Computed values

| compound | space group | case | method | remark | result |
|---|---|---|---|---|---|
| rock-salt LaSb | Fm-3m | r2SCAN structure | r²SCAN + Boltzmann transport with a constant relaxation time | this method missed its lab check on Hall coefficients for a constant mean free path; without dispersion, so weakly bound layers or chains may lie too far apart; its Fermi surface is small, so slight doping could change this greatly | initial slope dρ_H/dB of the ordinary Hall resistivity at 295 K (negative if electron-like) -227 ×10⁻¹⁰ m³/C |
| IrCp(CO)2 adsorbed on Ir(211) | - | - | detailed balance with unit sticking on rev-vdW-DF2 | this method missed its lab check on binding energies; a pose with a barely broken bond is lower; some starts fell apart, so it may be short-lived | log10(kd/s⁻¹) for desorption at 200 °C -33.0; log10(kd/s⁻¹) for desorption at 300 °C -24.0; log10(kd/s⁻¹) for desorption at 400 °C -17.6 |
| gas-phase reaction Si3H8 + NH3 → SiH(SiH3)2(NH2) + H2 | - | - | ωB97M-V//PBE0-D3(BJ) in PySCF | - | ΔH_298K for the reaction -22.8 kJ mol⁻¹ |
| pristine Ru(0001) | - | reaction RuO4 → RuO3* + O* at a full inhibitor layer of methanethiol (bound by MeSH → CH3S* + ½ H2; 6.3 per nm²), 10 Pa gas pressure, 1.57 nm² cell | transition-state theory on optB88-vdW//r²SCAN+rVV10 | not checked against measurements; an unconfirmed saddle; other bonds change too; the inhibitors move aside, over an unknown barrier; with estimated vibrations | log10 of the reverse rate constant in s⁻¹ at 250 °C 7.3; log10 of the reaction probability at 250 °C 0.0 |
| CsCl-type RhAl(110) / NaCl-type TaN(111) (7 atomic planes, N-terminated) / CsCl-type RhAl(110) junction | - | films in order from the bottom, supercell of 8/12/8 surface cells, strained ≤ 2.9% to match, close-packed rows of each film at 7° then 7° to those of the film below | RPBE | the same calculation in r2SCAN missed its lab check; an idealized interface; a layer is distorted or partly rebuilt | work of adhesion between the TaN and the upper RhAl 0.58 J/m2 |
| 2×1-reconstructed Si(100) slab with both atoms of every dimer singly H-terminated | - | surface Si atom (bonded to H and 3 Si, and to Ru of the adsorbate; 0.2 Å below the adsorbate-free surface's top heavy atom) beside the adsorbed product of the step Si-H* + Ru(EtCp)(dmpd) → Si-Ru(EtCp)* + Hdmpd (dmpd = 2,4-dimethylpentadienyl), adsorption density 0.85 nm⁻² | r²SCAN on r²SCAN+rVV10 geometries | the product may have lower forms | ground-state q_Bader(Si) 0.21 e; Bader charge of Si with the core hole (hole charge included) -1.04 e |
| V-substituted 2H-MoSe2 (P63/mmc, 2% of Mo replaced, N_V = 3.2×10²⁰ cm⁻³) | - | neutral dopants periodically arranged in the layered bulk, cell fixed to the undoped r2SCAN+rVV10 one, spin-orbit interaction omitted | TASK on r²SCAN+rVV10 geometries | the same calculation in HSE06 missed its lab check | computed Δ(EC − EV) of the pristine host with the same density p of jellium-compensated holes 0.003 eV; hole optical effective mass (undoped host, same hole concentration, jellium background) 0.911 m_0; unscreened intraband plasma energy ħω_p of the undoped host cell charged with an equal number of holes in jellium 0.699 eV |
| bare W(110) surface | - | C atom (in C5MoO5; bonded to O and Mo, and to 3 W of the surface; one of 2 alike) of reacted Mo(CO)6 (split into C5MoO5 (on W) and CO (on W)), adsorption density 0.88 nm⁻² | r²SCAN ΔSCF on r²SCAN+rVV10 geometries | its lab check passed, but had no case like this; other products may be lower | carbon 1s electron binding energy below the Fermi level after calibration against a single experimental peak 284.37 eV |
| β-SiC | - | H substituting for C (H_C), BTE-RTA, T = 300 K, q = +3, n_def = 1e20 cm⁻³, carrier-phonon scattering not included | HSE06 (partly with r²SCAN force constants) + T-matrix and Boltzmann transport | the same calculation in r2SCAN missed its lab check on dopants that give free carriers; the defect's scattering is probably a little low; from a small supercell, whose images affect the defect strongly; rough, as an atom is too loosely held to be harmonic | phonon frequency f_50 at 50% of the accumulated κph 2.1 THz; phonon mean free path ℓ at which the normalised accumulated κ is 50% 1700 nm |
| water attack on the SiN_x model cluster Si(NH2)2F-N(SiH3)2 in the aqueous phase with rupture of the Si–N bond | - | associative route in pure H₂O, 3 explicit waters in addition to the reactants | r²SCAN-D4/SMD//B3LYP-D4 | this method missed its lab check; probably overstates the barrier, as another protonated group would leave first; ωB97M-V's Si-N barriers are far below those from measured etch rates | Gibbs energy of activation at 25 °C taken as the largest increase from the reactants or any preceding minimum 63.9 kJ mol⁻¹; log10 k (Eyring, per bond, k in s⁻¹, 25 °C, pure water) 1.6 |
| gaseous Ti(NH2)2(NMe2)2 | - | name: diamidobis(dimethylamido)titanium | ωB97M-V without VV10//ωB97X-D3(BJ) | - | dipole moment μ 0.43 D |
| gallium zinc oxide (amorphous, 1 Ga per 1 Zn) | - | O atom (bonded to 3 Ga and 1 Zn; to 2 Ga and 1 Zn without the defect; 3.50 Å from the defect) at an O vacancy holding two H (charge 0; as two H on metals; the missing O was bonded to 2 Ga and 2 Zn; nearest metals Ga at 1.9 Å, Zn at 2.3 Å, Zn at 2.7 Å, Zn at 3.0 Å and Ga at 3.0 Å) | LAK on r²SCAN geometries | such values missed their lab check; a learned potential made the glass | nuclear quadrupole coupling constant C_Q of ¹⁷O -3.98 MHz |
| cubic GaAs | - | N substituting for As (N_As), charge 0, Td symmetry, local vibrational mode: the only one, 3-fold degenerate | DFT (r2SCAN) | - | isotopic shift in harmonic frequency on replacing the defect's ¹⁴N with ¹⁵N -14.3 cm^-1 |
| a-Si3N4 slab terminated by NH2 (4.3 nm⁻²) and NH (4.3 nm⁻²) | - | (cyclopentadienyl)tris(dimethylamido)hafnium adsorbed on a full inhibitor layer of pivalic acid (bound by tBuCOOH + NH2* → C5H9O2* + NH3; 3.4 per nm²), less one molecule per cell,, 10 Pa gas pressure, 1.16 nm² cell | transition-state theory on ωB97M-V//r²SCAN+rVV10 | not checked against measurements; one patch of a glass that a learned potential made; the slab has a lower form; with estimated vibrations | log10 of the equilibrium fractional coverage of the molecular (non-dissociated) precursor state at 250 °C, ignoring its reactions -7.3 |
| ZnO (space group P63mc) with 2.08% Mo occupancy of the Zn sites (8.8×10²⁰ Mo atoms per cm³) | - | non-SOC calculation, ordered array of neutral impurities, host at its undoped r2SCAN lattice constants | LAK on r²SCAN geometries | the same calculation in HSE06 missed its lab check; the Fermi level is uncertain | Fermi level position with respect to the valence band edge (EF − Ev) 2.852 eV; absorption-edge blueshift 1.565 eV |
| clean m-ZrO2(-111) | - | C atom (in C5HF6O2; bonded to 3 F and C; one of 2 alike) of reacted hexafluoroacetylacetone (enol) (split into C5HF6O2 (on Zr) and H (on O)), adsorption density 0.75 nm⁻² | PBEsol ΔSCF on r²SCAN+rVV10 geometries | its lab check passed, but had no case like this; other products may be lower | EB(C 1s) (adsorbate-free surface E_vac = 0, calibrated to one experimental line) 297.49 eV |
| clean cubic TaN(100) in a distorted geometry | - | surface Ta atom (bonded to H and 5 N; 0.6 Å below the adsorbate-free surface's top heavy atom; one of 4 alike) beside reacted SiH4 (split into SiH2 (on N and Ta) and 2 × H (on Ta)), adsorption density 0.65 nm⁻² | r²SCAN ΔSCF on r²SCAN+rVV10 geometries | its lab check passed, but had no case like this; the thin slab distorts; the surface is metastable, as it has a lower form; the slab is probably too thin, so it may be 0.4 eV off; its calibration, in a metal, may not carry over; other products may be lower | tantalum 4f7/2 electron binding energy below the Fermi level after calibration against a single experimental peak 23.70 eV |
| a-InGaZnO4 at a low density of 5.53 g/cm³ | - | Zn atom (bonded to 4 O; 3.15 Å from the defect) at an O vacancy (charge 0; the missing O was bonded to 1 In, 1 Ga and 1 Zn; nearest metals Ga at 1.6 Å, In at 1.8 Å, Zn at 1.9 Å, Zn at 3.1 Å and Zn at 3.1 Å) | DFT (r2SCAN) | such values missed their lab check; a learned potential made the glass; includes a lasting rearrangement of the glass | electric quadrupole interaction constant C_Q(⁶⁷Zn) 23.4 MHz; quadrupolar asymmetry 0.70 |
| bare TiN (100) substrate | - | C atom (in C3H9Si; bonded to 3 H and Si; one of 3 alike) of the adsorbed product of the step SiMe3(NMe2) → SiMe3* + NMe2*, adsorption density 0.86 nm⁻² | r²SCAN ΔSCF on r²SCAN+rVV10 geometries | its lab check passed, but had no case like this; the product may have lower forms; the hole is probably overscreened in this small cell | carbon 1s electron binding energy below the Fermi level after calibration against a single experimental peak 285.38 eV |
| NiB | Cmcm, no. 63 | r2SCAN-relaxed structure, a < c < b | PBEsol + Boltzmann transport with a constant mean free path | the same calculation in r2SCAN missed its lab check | ordinary Hall coefficient R0 at 295 K in a weak field parallel to a (negative for electron-like carriers) 0.816 ×10⁻¹⁰ m³/C; ordinary RH at 295 K (H ∥ b, low-field limit, negative if electron-like) 2.97 ×10⁻¹⁰ m³/C; normal Hall coefficient at 295 K in a weak magnetic field parallel to c (negative for n-type conduction) 0.976 ×10⁻¹⁰ m³/C; directionally averaged low-field Hall coefficient R0 at T = 295 K 1.59 ×10⁻¹⁰ m³/C |
| amorphous SiO2 with 4.1 OH per 100 Å² of surface | - | reaction O-[C5H15N2Si]* + MoCl5 → O-MoCl4* + [C5H15N2Si]Cl at a full inhibitor layer of tris(dimethylamino)(methyl)silane (bound by SiMe(NMe2)3 + H* → SiC5H15N2* + C2H7N; 1.4 per nm²), less one molecule per cell,, 10 Pa gas pressure, 1.45 nm² cell | transition-state theory on r²SCAN+rVV10 | not checked against measurements; one patch of a glass that a learned potential made; the slab has a lower form; with estimated vibrations | log10 of the frequency factor for reaction of the adsorbed molecule in s⁻¹ at 400 °C 13.2; log10 of the rate constant from the adsorbed state in s⁻¹ at 400 °C -10.0 |
| OH adsorbate on a clean TiSi2(001) substrate (C54 phase) | - | intact molecule, surface coverage 0.64 nm^-2 | optB88-vdW | not checked against measurements; the thin slab distorts; the surface is metastable, as it has a lower form | Ead (negative values indicate attraction to the surface) -4.46 eV |
| indium gallium oxide (amorphous, 1 In per 1 Ga) | - | In atom (bonded to 4 O; 3.78 Å from the defect) at an O vacancy (charge 0; the missing O was bonded to 1 In and 2 Ga; nearest metals Ga at 1.6 Å, In at 2.2 Å, Ga at 3.1 Å, Ga at 3.7 Å and In at 3.8 Å) | LAK on r²SCAN geometries | such values missed their lab check, which had only other elements; a learned potential made the glass | C_Q (e²qQ/h) of ¹¹⁵In -158 MHz |
| Be-doped wurtzite Zn0.67Mg0.33O with Be on 8.33% of cation sites | - | zero external stress, single Zn28Mg16Be4O48 SQS cell, concerted ferroelectric switching via layered hexagonal geometry | r²SCAN+rVV10 | not checked against measurements | polarization switching barrier 73.6 meV per formula unit; end-point energy difference of the switching path (final minus initial) at fixed dopant arrangement -1.2 meV per formula unit; half of the polarisation reversal 2P_s along the c-axis 84.4 μC cm⁻² |
| gas-phase ion-pair formation e⁻ + Hhfac → CF3C(OH)CHCO⁺ + CF3⁻ + e⁻ | - | parent molecule: hexafluoroacetylacetone (enol) | r²SCAN-D4//ωB97X-D3(BJ) | not checked against measurements | thermochemical threshold at 0 K 8.95 eV |
| an interstitial H2 molecule in amorphous In-Zn oxide (In:Zn = 2:1) | - | mean over sites beside voids | r²SCAN + transition-state theory | a learned potential made the glass; not checked against measurements; only 4 of 8 sites gave a value | log10 of the lowest-barrier hop's rate per second (charge 0, from one H on metal and a hydroxyl to H2, at 100 °C) 6.1; log10 of the lowest-barrier hop's rate per second (charge 0, from one H on metal and a hydroxyl to H2, at 250 °C) 8.1 |
| gas-phase ion-pair formation e⁻ + Mg(OMe)2 → Mg(OMe)⁺ + OCH3⁻ + e⁻ | - | - | PBE0-D3(BJ)//ωB97X-D3(BJ) | not checked against measurements | thermochemical threshold at 0 K 9.87 eV |
| Y in place of Hf paired with a vacancy of O at the 180° domain wall on (010) in polar orthorhombic (Pca21) HfO2 | - | with the tetragonal pattern reversed and the polar layers in register, which is locally Pbca, charge +1, defect at (0, 0, 0) and (-0.25, -0.25, 0.25) of the non-polar parent's cell, 3-fold O site, one defect per 53 Å² of wall | LDA on r²SCAN+rVV10 geometries | not checked against measurements; uncorrected for its images' field, which can attract the wall; the defect changes its form as the wall passes | absolute value of the defect energy difference between the two domains 0.000 eV |
| TaP | I41md, no. 109 | isolated [100] wire in vacuum, 0.78 nm in diameter,, 10 atoms per unit cell, composition Ta5P5 | PBEsol + non-self-consistent spin-orbit coupling on rescaled r²SCAN geometries | - | N(EF) 0.300 states/(eV atom) |
| the reaction Mo(NH)F3* → MoNF3* + H* on Mo/N-terminated β-Mo2N(001) | - | - | optB88-vdW//rev-vdW-DF2 | this method puts whole depositions too far uphill | ΔEr (each adsorbed species calculated separately) 0.06 eV |
| AsH3 adsorbed on the hydroxylated anatase TiO2 (001) surface (4.7 terminal OH nm⁻²) | - | intact molecule, surface coverage 0.78 nm^-2 | rev-vdW-DF2//r²SCAN+rVV10 | not checked against measurements; the real surface's reconstruction is left out | Ead (negative values indicate attraction to the surface) -0.30 eV |
| the gas-phase reaction ZrMe4 + NH3 → ZrMe3(NH2) + CH4 | - | - | CCSD(T)//PBE0-D3(BJ) | not checked against measurements; the barrier from the reactants' complex may be much higher | one-step barrier height in enthalpy at 298 K with respect to the free reactants 29.7 kJ mol⁻¹ |